polar orthorhombic (Pca21) HfO2 with In on 6.25% of the cation sites and compensating vacancies on 1.56% of the O sites, σ = 0, Hf30In2O63 SQS (one configuration), monodomain, direction 1 = longest axis, direction 3 = +P defined from the fluorite structure / r2SCAN+rVV10 (remark: not checked against measurements) / piezoelectric stress constant e33 -1.19 C/m2 / piezoelectric stress constant e31 -1.38 C/m2 / piezoelectric stress constant e32 -1.23 C/m2 / piezoelectric stress constant e15 -0.14 C/m2 / piezoelectric stress constant e24 0.60 C/m2
polar orthorhombic (Pca21) HfO2 with Y on 12.5% of the cation sites, Ce on 6.25% of the cation sites and compensating vacancies on 3.12% of the O sites, stress-free, one quasi-random Hf26Y4Ce2O62 cell, single domain, axis 1 the long one and 3 along the polarization as counted from fluorite / DFT-LDA (remark: not checked against measurements; the polar phase is strongly distorted) / piezoelectric stress constant e33 -0.64 C/m2 / piezoelectric stress constant e31 -0.11 C/m2 / piezoelectric stress constant e32 -0.81 C/m2 / piezoelectric stress constant e15 0.30 C/m2 / piezoelectric stress constant e24 0.53 C/m2
V,N-codoped polar orthorhombic HfO2 (Pca2₁) with V on 3.12% of cation sites and N on 1.56% of anion sites, σ = 0, Hf31VO63N SQS (one configuration), monodomain, direction 1 = longest axis, direction 3 = +P defined from the fluorite structure / r2SCAN meta-GGA (remark: not checked against measurements) / piezoelectric stress constant e33 -1.41 C/m2 / piezoelectric stress constant e31 -2.37 C/m2 / piezoelectric stress constant e32 -1.70 C/m2 / piezoelectric stress constant e15 -0.43 C/m2 / piezoelectric stress constant e24 0.59 C/m2
polar orthorhombic (Pca21) Hf0.5Zr0.5O2 with V on 12.5% of the cation sites and compensating vacancies on 3.12% of the cation sites, stress-free, one quasi-random Zr14Hf13V4O64 cell, single domain, axis 1 the long one and 3 along the polarization as counted from fluorite / DFT (PBEsol) (remark: not checked against measurements) / piezoelectric stress constant e33 -2.37 C/m2 / piezoelectric stress constant e31 -5.43 C/m2 / piezoelectric stress constant e32 -3.23 C/m2 / piezoelectric stress constant e15 -1.00 C/m2 / piezoelectric stress constant e24 0.40 C/m2